Computed values

## orthorhombic Y₂GaSn₂Bi (Amm2)
PET-OMAD-S (machine-learned potential) results
volume: 25.4 Å3/atom

## rutile GeO₂ (P4₂/mnm)
PBEsol results
hole effective mass (harmonic mean over directions): 1.262 m0

## monoclinic CdSnGe₂O₇ (C2), +1% [100] uniaxial strain
MACE-MPA-0 (machine-learned potential) results
E_strain: 0.494 meV atom⁻¹
uniaxial stress (tension positive): 1.180 GPa

## tetragonal Eu₂Co₃Ga₁₀ (P4/mbm)
PBE+U results
maximum local spin moment: 6.690 μB

## tetragonal PbCaRu₂O₆ (I4̄2m)
MACE-MPA-0 (machine-learned potential) results
E_form: -1.48 eV/atom

## α′-Ag₃In (Pm3̄m), +1.5% (110) biaxial strain, out-of-plane dimension fixed
PBEsol results
remark: without LO-TO splitting
top zone-centre optical mode: 147 cm^-1

## orthorhombic CsNS (Amm2)
PBEsol+D3(BJ) results
E_form: -0.14 eV/atom

## monoclinic CdGeSi₂O₇ (C2)
PBEsol results
remark: doubtful
hole effective mass (harmonic mean over directions): 2.422 m0